Simulation summary

| Crystal | Space group | Case | Method | Remark | Result |
|---|---|---|---|---|---|
| ZnO | F-43m | C on O's site | r²SCAN with HSE06 band edges | - | zero phonon line (hole capture at charge 0) 1.29 eV; relaxation energy (hole capture at charge 0) 0.48 eV; mean phonon energy (hole capture at charge 0) 44 meV; lower bound on the Huang Rhys factor (hole capture at charge 0) 10.9; classical barrier to nonradiative capture (hole capture at charge 0) 0.35 eV; emission peak if radiative (hole capture at charge 0) 0.81 eV |
| RhSr3 | Cmcm | - | r²SCAN+rVV10 | - | nearest neighbours (Sr–Rh) 2.99 Å |
| LiScO2 | I41/amd | O vacancy | r²SCAN with HSE06 band edges | further charges may be stable | emission width at 300 K (hole capture at charge +1) 0.70 eV |
| NTa3Zn | Cmcm | (130) facet, outermost layer Zn, subsurface Ta | r²SCAN | - | surface energy 2.14 J/m² |
| zinc-blende GeSi | F-43m | N on Ge's site, in the growth that favours it most | r²SCAN with HSE06 band edges | - | formation energy with Fermi level in mid gap 3.97 eV |
| Si4Ti3Y2 | P2_1/c | (001) facet, outermost layer Ti, subsurface Y | r²SCAN | - | work function 3.24 eV |
| LuBiO3 | C2/c | (11-1) surface, ending in O over BiO, from the bulk band edges | r²SCAN | - | electron affinity 3.71 eV |
| RbSmMo2O8 | Pbcn | Rb on Sm's site | r²SCAN with HSE06 band edges | further charges may be stable; 4f levels left out | transition level above valence band (-1/-2) 2.37 eV; transition level below conduction band (-1/-2) 2.74 eV |
| Ba5N6Ti2 | P-1 | point defect V_Ti^{0}, site 2i at 0.45 0.65 0.31, Ti-rich | r²SCAN | - | defect formation energy 6.73 eV |
| Sr4Te3S | P2/c | (10-1) surface, ending in Sr over Sr2Te3S | r²SCAN+rVV10 | - | surface energy 0.44 J/m² |
| anatase titanium dioxide | I4_1/amd | In_i diffusion, triply positive | HSE | - | migration barrier (in all three dimensions) 1.04 eV |
| CaIn5O8 | F-43m | (110) facet, outermost layer a half-occupied layer of O, subsurface a half-occupied layer of In, a half-occupied layer of O and CaIn3O4 | r²SCAN | - | outer atoms move out from slab middle (O) -0.75 Å |